Formula, Space group, System, Functional, Remark, Result
hydrogen interstitial (H_i) in a-In-Ga-Zn-O with In:Ga:Zn = 2:3:1, -, "29 sampled sites that can trap electrons, Fermi level at the conduction band minimum", HSE06 (relaxed in HSE06), a learned potential made the glass, site fraction with stable q = +1 100 %
4H-SiC, "P63mc, hexagonal", "lead at the silicon position, 4H polytype, hexagonal (h) Si site, neutral, averaged over directions", HSE06 (partly with r2SCAN force constants) + T-matrix and Boltzmann transport, "the same calculation in r2SCAN missed its lab check; from a small supercell, whose images affect the defect strongly", "κ_L at 300 K with 1 × 10¹⁷ defects/cm³ 464 W/(m·K); κ_lat(300 K) at a defect concentration of 1×10¹⁸ cm⁻³ 423 W/(m·K); lattice thermal conductivity κ_l (300 K, 1e19 defects/cm³) 311 W/(m·K); κ_L at 300 K with 1 × 10²⁰ defects/cm³ 142 W/(m·K)"
am-InGaZnO4, -, "Zn atom (bonded to 4 O; 3.80 Å from the defect) at interstitial H (charge +1; as a hydroxyl; nearest metals Zn at 2.2 Å, Ga at 2.3 Å, In at 2.4 Å, In at 2.6 Å and Zn at 2.7 Å)", HSE06 on r2SCAN geometries, such values missed their lab check; a learned potential made the glass, C_Q (e²qQ/h) of ⁶⁷Zn -21.1 MHz
tetragonal (P42/nmc) ZrO2 with Mg on 3.12% of the cation sites and compensating vacancies on 1.56% of the O sites, -, "clamped to the polar phase's (111) plane at -2% biaxial strain, in its own lowest orientation, one quasi-random Zr31MgO63 cell", PBEsol, not checked against measurements, shortest edge length of the pseudo-cubic unit cell 5.056 Å; second-longest pseudocubic lattice parameter 5.057 Å; longest cell edge in the pseudocubic setting 5.172 Å
Nb4N3, "I4/mmm, tetragonal", neutral niobium monovacancy, optB86b-vdW on r2SCAN geometries, not checked against measurements, E_form vs. elemental bulk Nb 2.07 eV
the gas-phase ligand exchange NbH3Cp2 + Al(CH3)3 → NbH2(CH3)Cp2 + AlH(CH3)2, -, -, transition-state theory with Eckart tunneling on r2SCAN-D4//ωB97X-D3(BJ), not checked against measurements, decadic logarithm of the reaction rate constant in cm³ per molecule per second at 100 °C in the high-pressure limit -30.7; decadic logarithm of the reaction rate constant in cm³ per molecule per second at 200 °C in the high-pressure limit -27.5; decadic logarithm of the reaction rate constant in cm³ per molecule per second at 300 °C in the high-pressure limit -25.4; decadic logarithm of the reaction rate constant in cm³ per molecule per second at 400 °C in the high-pressure limit -23.9
MoSi2, "I4/mmm, tetragonal", "freestanding nanowire (growth direction [100], diameter 1.65 nm), 51 atoms per repeat, as Mo17Si34", r2SCAN, "not checked against measurements; magnetic here, unlike the bulk, perhaps spuriously", "excess energy with respect to bulk at 0 K 0.524 eV/atom; energy relative to bulk, normalised to the nominal surface area (T = 0 K) 2.59 J/m2"
adsorbed BO on Al/Sc-terminated Al3Sc(111), -, -, optB88-vdW//rev-vdW-DF2, the same calculation in rev-vdW-DF2 missed its lab check, "formation energy (gas-phase references: BH3, H2O, H2) -1.71 eV"
the reaction cyclo[CH2CH2CH2CH2CHCH]* → cyclo[CH2CH2CH2CHCHCH]* + H* on Co(0001), -, -, optB88-vdW//rev-vdW-DF2, not checked against measurements, reaction energy with each species adsorbed separately -0.29 eV
Si, -, "substitutional magnesium atom, charge +1, Td symmetry, atom: the defect's Mg, with 4 Si as neighbours", HSE06 at r2SCAN's lattice, -, "Einstein frequency along the stiffest axis (all other atoms fixed, 64-site supercell, single k-point) 246 cm⁻¹"
bare Cu(111) slab, -, "reaction HfCp(NMe2)3 → Hf(C5H5)(NMe2)2* + NMe2* (HfCp(NMe2)3 = (cyclopentadienyl)tris(dimethylamido)hafnium) at a full inhibitor layer of diethyl sulfide (bound by Et2S → C4H9S* + ½ H2; 2.7 per nm²), less one molecule per cell,, 1.48 nm² cell, gas at 10 Pa", transition-state theory on r2SCAN+rVV10, "not checked against measurements; an unconfirmed saddle; the inhibitors move aside, over an unknown barrier; with estimated vibrations", "log10 of the forward prefactor in s⁻¹ at 250 °C, with the adsorbed state as the initial state 9.8; log k (base 10, k in s⁻¹) for the surface reaction from the adsorbed state at 250 °C -1.3"
amorphous SiO2 surface at a coverage of 4.1 OH per nm², -, "P atom (in a molecule with no bond to the surface; bonded to 3 O and C) of intact adsorbed BuPO3H2, coverage 0.69 per nm²", HSE06 ΔSCF on r2SCAN+rVV10 geometries, "its lab check passed, but had no case like this; one small patch, and a learned potential made the glass; the surface is metastable, as it has a lower form", P 2p3/2 XPS peak position on a binding-energy scale zeroed at the adsorbate-free surface's vacuum level and calibrated with one measured line 139.52 eV
reaction Si2H6* + Br* → SiH3SiH2* + HBr* on Si-terminated C54-TiSi2(111) precovered with 8.8 Br per nm², -, 1.36 nm² cell, rev-vdW-DF2, "not checked against measurements; the surface itself rearranges; an adsorbed state may be short-lived; the layer rearranges into a higher form than its reference, and a lower one may exist; the layer has a lower arrangement that the search missed; the search may have missed a lower arrangement of the layer; may include a further rebuilding of the surface; the layer is metastable", reaction energy with each species adsorbed separately 1.34 eV
substitutional N at the O site in a-InGaZnO with In:Ga:Zn = 1:3:2, -, "at an O site originally bonded to Ga at 1.84 Å, Ga at 1.85 Å, Zn at 1.99 Å", r2SCAN, "a learned potential made the glass; not checked against measurements, and a related check on crystals missed; a single hole may be bound too weakly; one site in one model", (0/+1) donor level below the conduction band 1.10 eV; (-1/0) acceptor level below the conduction band 0.65 eV; (0/+1) donor level above the valence band 0.54 eV; (-1/0) acceptor level above the valence band 0.99 eV
H3PO4-mediated Ga–N bond scission in the GaN model cluster Ga(OH)2(H2O)-NH2 in water, -, "3 further explicit waters, etchant at 1 mol/L, a path on which the metal first binds the new group", LC-ωPBE-D3(BJ)/SMD//B3LYP-D4, "this method missed its lab check; the metal has fewer neighbors than in many solids, so may react far more easily than its film; the metal may hold too few waters; ωB97M-V's barriers on metals are below measured ones", "ΔG‡(25 °C, largest rise from reactants or any earlier minimum) 56.8 kJ mol⁻¹; log10 of the Eyring rate constant per bond (s⁻¹) at 25 °C and 1 M etchant 2.8"
ZrO2, "P42/nmc, tetragonal", copper at the zirconium position, r2SCAN with HSE06 band edges, less sure for a partly filled d or f shell; the host's gap may be too narrow; this method missed its lab check, (-2/-1) double acceptor level above the valence band 2.01 eV; (-2/-1) double acceptor level below the conduction band 3.70 eV; (-3/-2) triple acceptor level above the valence band 3.71 eV; (-3/-2) triple acceptor level below the conduction band 2.00 eV
a-In-Ga-O (cation ratio In:Ga = 3:1), -, "In atom (with a share of the trapped electrons; neighbours O at 2.11, 2.17, 2.28 and 2.58 Å; nearest metal In at 2.79 Å; 2.97 Å from the defect) at an O vacancy holding one H (charge -1; as H on metal; the missing O was bonded to 3 In and 1 Ga; nearest metals Ga at 1.6 Å, In at 2.3 Å, In at 2.6 Å, In at 3.0 Å and In at 3.6 Å)", LAK on r2SCAN geometries, "such values missed their lab check, which had only other elements; a learned potential made the glass; it may ionize in a larger cell; metals trap two of the electrons, and in HSE06 such forms are almost never as stable as charge +1", C_Q(¹¹⁵In) 253 MHz; η_Q 0.82
hydroxylated α-Al2O3(0001) termination with 15.3 μ-OH/nm², -, "Ti atom (in Cl3Ti; bonded to 3 Cl, and to 3 O of the surface) of the adsorbed product of the step O-H* + TiCl4 → O-TiCl3* + HCl, coverage 0.73 per nm²", PBEsol ΔSCF on r2SCAN+rVV10 geometries, "not checked against measurements; the product may have lower forms; less sure, as electrons probably drifted into a level that the hole pulls down; less sure for a transition metal in a compound", "Ti 2p3/2 XPS peak shift in binding energy, referenced to Ti with 4 bonded Cl neighbours in TiCl4 vapour -3.01 eV"
W(110) (clean surface), -, "surface W atom (bonded to 10 W, and to C of the adsorbate; level with the adsorbate-free surface's top heavy atom; one of 2 alike) beside the adsorbed product of the step AlMe3 → AlMe2* + Me*, coverage 0.88 per nm²", r2SCAN ΔSCF on r2SCAN+rVV10 geometries, "its lab check passed, but had no case like this; the product may have lower forms", "tungsten 4f7/2 electron binding energy below the Fermi level after calibration against a single experimental peak 31.20 eV; W 4f7/2 chemical shift referenced to the substrate's own W 4f7/2 line -0.19 eV; W 4f7/2 XPS shift due to initial-state effects, measured from the substrate's own peak -0.08 eV; W 4f7/2 XPS shift due to final-state effects, measured from the substrate's own peak -0.11 eV"
hydrogenated a-SiCN containing 39 atom % H (Si36N22C28H54 supercell), -, "reaction Si-H + NH3 → Si-NH2 + H2 of one molecule with one Si-H bond, at one 1.49 Å bond picked for a low product, with the attacked Si bonded to 1 H, 2 N and 1 C, and the leaving H to 1 Si, with the molecule beside it, before it reacts", r2SCAN+rVV10, the glass is a bond-switching model, Bader charge on the attacked Si atom 2.91 e; Bader charge on the leaving H atom -0.68 e; q_Bader(N of the molecule) -1.22 e; net atomic charge of the transferred H from Bader analysis 0.39 e
nucleophilic cleavage by F⁻ of the Si–N bond in the Si(NH2)(OH)2-NH2 cluster model of Si3N4 in aqueous media, -, "3 further explicit waters, etchant at 1 mol/L, associative path", DLPNO-CCSD(T)/CBS//B3LYP-D4 plus ωB97M-V/SMD solvation, this method missed its lab check; the change with temperature is unreliable; ωB97M-V's Si-N barriers are far below those from measured etch rates, log10 of the Eyring rate constant per bond (s⁻¹) at 80 °C and 1 M etchant 1.6
"Ir(111), with a quarter layer of O in fcc hollows (2×2)", -, "surface Ir atom (bonded to 9 Ir, and to O of the adsorbate; 1.2 Å below the adsorbate-free surface's top heavy atom) beside reacted AlMe2(OiPr) (split into C4H10AlO (on Ir and O) and CH3 (on O)), coverage 0.98 per nm²", r2SCAN+rVV10, other products may be lower, Ir-Ir bond length (min) 2.67 Å; maximum bond distance r_max(Ir–Ir) 2.80 Å; interatomic distance of the Ir-O bond (substrate to adsorbate) 2.15 Å
aminated m-HfO2(001) with 3.8 bridging NH2 and 3.8 bridging OH per nm², -, "etch step HBr(g) → Br (on 1 Hf) + H (on 1 O) (HBr splitting its H-Br bond, starting over Hf and O), 1.06 nm² cell", r2SCAN+rVV10, "not checked against measurements; no saddle was found; the surface is metastable, as it has a lower form", activation energy from the initial state 0.00 eV
the fourth transition state in the aqueous cleavage of the Ge-O bond of Ge(OH)F2-OGe(OH)3 (a cluster model of GeO2) by HF with H3O⁺, -, "3 further explicit waters, etchant at 1 mol/L, its parts already together, associative path; at this point: Ge-O breaks and H transfer", B3LYP-D4/C-PCM, -, r(Ge–O_leaving) 2.887 Å; imaginary frequency magnitude 44 cm⁻¹
the reaction CH3N(C)CH* → CH3NC* + CH* on Rh(111), -, -, rev-vdW-DF2, this method missed its lab check, reaction barrier measured from the adsorbed reactant 0.55 eV
"isolated Li atom on defective free-standing ML 1T-HfSe2 (one V_Se, upper Se sublayer)", -, -, RPBE on r2SCAN+rVV10 geometries, the same calculation in r2SCAN+rVV10 missed its lab check; may not be converged, "energy at the top of the pass-through barrier, relative to the atom far from the sheet -0.56 eV; E_TS for penetration vs. adatom on the pristine sheet 1.89 eV"
"vacancy-compensated Sm-doped Pca2₁ ZrO2, Sm on 12.5% of cation sites and vacancies on 3.12% of O sites", -, "stress-free, one quasi-random Zr28Sm4O62 cell", r2SCAN+rVV10, a more distorted form of the stress-free polar phase is lower, volume per cation 35.10 Å^3; mean polar displacement of the anions from their fluorite sites 0.233 Å
"AlN(0001) 2×2 (N adatoms, H-covered)", -, "reaction AlCH3(g) → AlCH3* (adsorption of a growth species), 1.00 nm² cell", ωB97M-V//r2SCAN+rVV10, not checked against measurements; a bond of the slab itself opens, energy change on adsorption ΔE -2.33 eV
wurtzite Al0.83Sc0.17N with La on 4.17% of the cation sites, -, "stress-free, one quasi-random Al38Sc8La2N48 cell", r2SCAN+rVV10, this method missed its lab check, "ordinary component of the high-frequency dielectric tensor, E ⊥ c 4.86; high-frequency dielectric constant parallel to the c axis 4.99"
RhAl, "Pm-3m, cubic", "unsupported (110) film with a thickness of 1.05 nm, made, 5 atomic layers, with 8 F atoms/nm² adsorbed in an ordered layer on the top face, 300 K, current along [1-10]", RPBE on rescaled r2SCAN geometries, not checked against measurements, "ballistic Landauer conductance per width 5.05 G₀/nm; conductance per unit cross-section in the ballistic limit 0.367 ×10¹⁵ S/m²; ballistic conductance per unit area relative to bulk 0.874; conductivity ratio σ/σ_bulk assuming equal, constant relaxation times 0.570; G_bal/G_bal,clean along the same crystal direction 0.958"
an isolated pair of neutral Y and In atoms, -, "lowest electronic state found, head-on collision, by centre-of-mass energy", scalar-relativistic PBE0, not checked against measurements, turning-point distance for a collision energy of 1 eV 2.265 Å; turning-point distance for a collision energy of 3 eV 2.096 Å; turning-point distance for a collision energy of 10 eV 1.814 Å; turning-point distance for a collision energy of 30 eV 1.520 Å; turning-point distance for a collision energy of 100 eV 1.198 Å; turning-point distance for a collision energy of 300 eV 0.934 Å
zinc-blende InP, F-43m, "Ru on In's site, charge +1, no free-carrier scattering", PBEsol (partly with r2SCAN force constants) + T-matrix and Boltzmann transport, "the same calculation in r2SCAN missed its lab check on dopants that give free carriers; the defect's scattering is probably a little low; from a small supercell, whose images affect the defect strongly", "κ_L at 300 K with 1 × 10¹⁷ defects/cm³ 51.0 W/(m·K); κ_lat(300 K) at a defect concentration of 1×10¹⁸ cm⁻³ 50.3 W/(m·K); lattice thermal conductivity κ_l (300 K, 1e19 defects/cm³) 44.7 W/(m·K); κ_L at 300 K with 1 × 10²⁰ defects/cm³ 27.6 W/(m·K); κ_lat(300 K) at a defect concentration of 1×10²¹ cm⁻³ 13.6 W/(m·K)"